Computed values

crystal; case; functional; remark; standard Gibbs energy change at 25 °C [kJ/mol]
reaction [MoOCl2(H2O)3] (distorted octahedral, S = 0) → [MoOCl2(H2O)2] (trigonal bipyramidal, S = 0) in water; reaction balanced with liquid water; ωB97M-V/SMD//B3LYP-D4 with no outer waters; not checked against measurements; 7.1
the aqueous conversion of [Hf(C6H5O7)(OH)2(H2O)2]⁻ (capped octahedral, singlet, ligand bound by 1 alcohol O and 2 carboxyl O, protonated at carboxyl O) to [Hf(C6H5O7)(OH)2(H2O)]⁻ (octahedral, singlet, ligand bound by 1 alcohol OH and 2 carboxyl O, protonated at coordinated alcohol O); "balanced by liquid water; ligand, in any protonation state: citrate"; PBE0-D3(BJ)/SMD//B3LYP-D4 with no outer waters; not checked against measurements; -8.1
aqueous conversion of [Sc(HO2)2(H2O)4]⁺ (distorted dodecahedral, singlet, ligand bound by 2 O and 2 OH, protonated at coordinated O ×2) to [Sc(HO2)2(H2O)3]⁺ (pentagonal bipyramidal, singlet, ligand bound by 2 O and 2 OH, protonated at coordinated O ×2); "balanced by liquid water; ligand, in any protonation state: peroxide"; PBE0-D3(BJ)/SMD//B3LYP-D4 with no outer waters; not checked against measurements; 1.1
aqueous conversion of [Cu(C6H5O7)(OH)(H2O)]²⁻ (distorted square pyramidal, doublet, ligand bound by 1 alcohol OH and 2 carboxyl O, protonated at coordinated alcohol O) to [Cu(C6H5O7)(OH)(H2O)2]²⁻ (octahedral, doublet, ligand bound by 1 alcohol OH and 2 carboxyl O, protonated at coordinated alcohol O); "balanced by liquid water; ligand, in any protonation state: citrate"; r2SCAN-D4/SMD//B3LYP-D4 with no outer waters; not checked against measurements; 13.6
aqueous conversion of [Ta(NO3)(OH)4(H2O)] (distorted octahedral, singlet, ligand bound by 1 O) to [Ta(NO3)(OH)4] (octahedral, singlet, ligand bound by 2 O); "balanced by liquid water; ligand, in any protonation state: nitrate"; LC-ωPBE-D3(BJ)/SMD//B3LYP-D4 with no outer waters; not checked against measurements; 7.5
aqueous conversion of [CdCl2(OH)(H2O)2]⁻ (trigonal bipyramidal, singlet) to [CdCl2(OH)(H2O)]⁻ (tetrahedral, singlet); reaction balanced with liquid water; ωB97M-V/SMD//B3LYP-D4 with no outer waters; not checked against measurements; 1.7
aqueous conversion of [Sc(C3H2O4)(H2O)4]⁺ (octahedral, singlet, ligand bound by 2 carboxyl O) to [Sc(C3H2O4)(H2O)6]⁺ (square antiprismatic, singlet, ligand bound by 2 carboxyl O); "balanced by liquid water; ligand, in any protonation state: malonate"; PBE0-D3(BJ)/SMD//B3LYP-D4 with no outer waters; not checked against measurements; 35.8
aqueous conversion of [Mn(HO2)(H2O)5]⁺ (octahedral, sextet, ligand bound by 1 O, protonated at O) to [Mn(HO2)(H2O)4]⁺ (trigonal bipyramidal, sextet, ligand bound by 1 O, protonated at O); "balanced by liquid water; ligand, in any protonation state: peroxide"; PBE0-D3(BJ)/SMD//B3LYP-D4 with no outer waters; not checked against measurements; 3.7
aqueous conversion of [Zr(O2)2(H2O)4] (distorted dodecahedral, singlet, ligand bound by 4 O) to [Zr(HO2)(O2)(OH)(H2O)2] (pentagonal bipyramidal, singlet, ligand bound by 3 O and 1 OH, protonated at coordinated O); "balanced by liquid water; ligand, in any protonation state: peroxide"; ωB97M-V/SMD//B3LYP-D4 with no outer waters; not checked against measurements; 4.7
aqueous conversion of [CrCl(H2O)4]⁺ (square pyramidal, quintet) to [CrCl(H2O)3]⁺ (square planar, quintet); reaction balanced with liquid water; LC-ωPBE-D3(BJ)/SMD//B3LYP-D4 with no outer waters; not checked against measurements; 7.7
aqueous conversion of [Pd(C2H7NO)(H2O)2]²⁺ (square planar, singlet, ligand bound by 1 alcohol OH and 1 amine N, protonated at coordinated alcohol O) to [Pd(C2H7NO)(H2O)3]²⁺ (square planar, singlet, ligand bound by 1 amine N, protonated at alcohol O); "balanced by liquid water; ligand, in any protonation state: ethanolamine"; ωB97M-V/SMD//B3LYP-D4 with 12 explicit outer waters and a learned potential's vibrations; "not checked against measurements; unsure by about 10 kJ/mol"; 3.0
the aqueous conversion of [Mn(C2O4)(H2O)4] (octahedral, sextet, ligand bound by 2 carboxyl O) to [Mn(C2O4)(H2O)5] (pentagonal bipyramidal, sextet, ligand bound by 2 carboxyl O); "balanced by liquid water; ligand, in any protonation state: oxalate"; r2SCAN-D4/SMD//B3LYP-D4 with no outer waters; not checked against measurements; 17.7